Calculated properties

Al6 Ba2 O11 (Pnnm, orthorhombic) / PBE0 / ε_inf 2.93 / lowest zone-centre optical mode frequency 44 cm-1 / highest Γ-point phonon frequency including LO–TO splitting 939 cm-1
K1 O6 S1 V1 (P2₁/c, monoclinic), gap: own, wavelength: 201, period: 104, width: 31, height: 156 / r2SCAN+U, with independent particles / thin-film refractive index (n) at λ = 201 nm 1.70 / k_film(201 nm) 0.68
Bi1 Pd2 Sn1 (Pmmn, orthorhombic) / r2SCAN+rVV10 / modulus of rigidity 26 GPa / Young's modulus (Y) 73 GPa
cinnabar-type HgSe (P3₂21, trigonal) / r2SCAN's bands fitted to HSE06's (with spin-orbit coupling) / band gap (+) or band overlap (−) of the band structure used, in HSE06 with SOC 1.23 eV
Cr10 Fe5 Li3 O24 (Cm, monoclinic) / Boltzmann equation in r2SCAN+U / average frequency-normalised phonon broadening at room temperature from r2SCAN+U Boltzmann transport calculations 0.58 %
La4 O2 Si1(041) slab (Cmcm, orthorhombic) / r2SCAN meta-GGA / γ_surf 0.8 J m⁻²
CaRhGa6 (P4/mmm) / r2SCAN meta-GGA / theoretical density 6.30 g/cc / decomposition energy (negative if stable) 12 meV atom⁻¹ / cohesive energy 3.54 eV atom⁻¹ / density of states at the Fermi level 0.29 per eV per atom
HgGa4Sb4Te (R3m), temperature: 300 / Boltzmann equation in PET-MAD, on a structure that the potential relaxed and DFT didn't / directionally averaged lattice contribution to the thermal conductivity at room temperature (MLFF + BTE) 4.24 W m-1 K-1 / largest eigenvalue of the κl tensor at room temperature (MLIP + BTE) 5.36 W m-1 K-1 / phonon thermal conductivity κph in the direction where it is lowest, from the Boltzmann equation with an ML potential at room temperature 2.01 W m-1 K-1 / κL,max/κL,min at room temperature (MLIP, BTE) 2.66 / isotopically pure mean κL at room temperature (MLIP, BTE) 4.30 W m-1 K-1 / mean relative phonon linewidth at room temperature (BTE, machine-learning potential) 1.57 %
Mg8V5O16 (P1) / r2SCAN meta-GGA / max. atomic moment 1.46 μB / saturation magnetisation μ_0M_s 0.04 T / energy by which FM order is favored over the best competing order -16 meV per magnetic atom
Al1 Cl4 Ga1(001) slab (P2₁/c, monoclinic) / r2SCAN meta-GGA / γ_surf 0.1 J m⁻²
F1 Na1 O6 Sr1 Ta2(031) slab (Imma, orthorhombic) / r2SCAN meta-GGA / γ_surf 1.4 J m⁻²
As1 Ca1 Li1 (Pnma, orthorhombic) / HSE06 hybrid DFT / theoretical electronic band gap 1.8 eV
B1 Fe1 Si1 (Cmcm, orthorhombic) / r2SCAN meta-GGA / magnetic moment per atom 0.8 μB/atom
anti-K2NiF4-type Sr₄P₂O / r2SCAN+rVV10 / E_form -1.8 eV atom⁻¹
Au3 Ga1 Pd4 (I4/mmm, tetragonal) / r2SCAN meta-GGA / magnetic moment per atom 0.0 μB/atom
Zr₂AlN MAX phase / DFT (PBEsol) / theoretical electronic band gap 0.0 eV
Sc6Te2S (P21/c) / r2SCAN meta-GGA / magnetic moment per atom 0.0 μB/atom
Y5AlS4 (I4/m), (310) surface / r2SCAN meta-GGA / γ_surf 0.7 J m⁻²
Ag1 Ga3 Sc1 Tb1(011̄3) slab (P3m1, trigonal) / r2SCAN meta-GGA / γ_surf 1.3 J m⁻²
B4 Nb1 Sm1(101̄2) slab (P6/mmm, hexagonal) / r2SCAN meta-GGA / γ_surf 2.4 J m⁻²
monoclinic Ba₂TiO₄ / r2SCAN meta-GGA / theoretical density 5.16 g/cc / decomposition energy (negative if stable) -21 meV atom⁻¹ / cohesive energy 6.16 eV atom⁻¹; vs measured: density 5.3 g/cm³ (pycnometric)
Au2 Mg3 Tm1 (P6̄2m, hexagonal) / r2SCAN, from the optical spectrum / free-carrier plasma frequency ωp 3.33 eV
Mg1 S2 Zn1 (Pna2₁, orthorhombic), temperature: 300 / HSE06 hybrid DFT / component of the lattice thermal conductivity tensor along c at room temperature (DFT-HSE06, BTE) 13.42 W m-1 K-1
Bi3 In1 O7 (C222₁, orthorhombic) / HSE06 hybrid DFT / theoretical Eg^dir 0.53 eV